## monoclinic La₃NOS₂ (space group C2/m, No. 12), (110) face, 7.8 Å slab
DFT-r2SCAN results
electron affinity: 1.5 eV

## monoclinic Ga₂SSeTe (space group Cc, No. 9), (010) face, 6.9 Å slab
r²SCAN-L results
electron affinity: 4.3 eV

## trigonal barium aluminum titanium oxide BaAl₂Ti₂O₈ (space group P3̄, No. 147), (101̄1) face, 8.2 Å slab
DFT-HSE06 results
electron affinity: 1.9 eV

## rhombohedral rubidium thallium iodide RbTlI₂ (space group R3m, No. 160), (112̄0) face, 7.4 Å slab
DFT-r2SCAN results
electron affinity: 2.1 eV

## K4AgCl5 (space group I4), (100) surface, 9.5 Å film
DFT-PBEsol results
electron affinity: 1.9 eV

## RuSe2 (space group Pa-3), (001) surface, 12.0 Å film
DFT-r2SCAN results
electron affinity: 4.4 eV

## orthorhombic cadmium selenate (space group Pmn2₁, No. 31), (100) face, 13.1 Å slab
HSE06@PBE results
electron affinity: 5.3 eV

## InMnI3 (space group C2/m), (110) surface, 8.5 Å film
optB88-vdW results
remark: not the ground state
electron affinity: 4.5 eV

## HfS2, sheet
DFT-r2SCAN results
electron affinity: 5.0 eV

## monoclinic sodium holmium chloride Na₃HoCl₆ (space group P2₁/c, No. 14), (010) face, 3.6 Å slab
DFT-PBEsol results
electron affinity: 6.2 eV

## monoclinic strontium vanadium oxide SrV₃O₈ (space group C2/m, No. 12), (110) face, 9.3 Å slab
HISS results
electron affinity: 3.8 eV

## MgHgZn2S4 (space group R3m), (11-20) surface, 3.9 Å film
DFT (LDA) results
electron affinity: 3.6 eV

## orthorhombic cadmium zinc sulfide CdZnS₂ (space group Pmc2₁, No. 26), (110) face, 10.2 Å slab
DFT-r2SCAN results
electron affinity: 3.9 eV

## α-silver vanadium trioxide, (001) face, 10.6 Å slab
LDA+U results
electron affinity: 5.0 eV

## rhombohedral LuSF (space group R3̄m, No. 166), (112̄0) face, 7.8 Å slab
MS-PBEl results
electron affinity: 2.6 eV

## hexagonal potassium scandium oxide KScO₂ (space group P6₃/mmc, No. 194), (112̄0) face, 8.0 Å slab
DFT-HSE06 results
electron affinity: 0.7 eV

## orthorhombic RaBiO₂I (space group Cmcm, No. 63), (100) face, 9.2 Å slab
DFT-HSE06 results
electron affinity: 3.3 eV

## monoclinic LaSeO₃F (space group P2₁/m, No. 11), (010) face, 3.7 Å slab
HSE12s results
electron affinity: 2.1 eV

## AcFBrI, Va_{Ac}[0] in a sheet, 36-atom host supercell
HISS results
remark: doubtful
electron affinity: 5.6 eV

## tetragonal germanium ditelluride (space group I4̄2d, No. 122), (110) face, 8.2 Å slab
DFT (LDA) results
electron affinity: 4.3 eV

## lithium yttrium arsenide Li₃YAs₂, (101̄0) slab, thickness ≈ 11 Å, indices referred to the ordered cell
optB86b-vdW results
electron affinity: 3.8 eV

## orthorhombic lithium ruthenium oxide LiRuO₃ (space group Pnma, No. 62), (001) face, 7.5 Å slab
DFT-HSE06 results
remark: doubtful
electron affinity: 5.6 eV

## tetragonal zinc indium tin antimonide ZnIn₂SnSb₄ (space group I4̄2m, No. 121), (100) face, 12.8 Å slab
DFT-HSE06 results
electron affinity: 4.3 eV

## orthorhombic LiLa₂O₃H (space group Immm, No. 71), (010) face, 5.6 Å slab
N12-SX results
electron affinity: 1.3 eV